First-principles data

Within HSE, Ge(Ga) in zincblende GaP [No. 216] is found to have a closest germanium–phosphorus distance, charge state -1 of 2.42 angstrom and an off-center displacement of Ge (charge state -1) of 0.53 angstrom.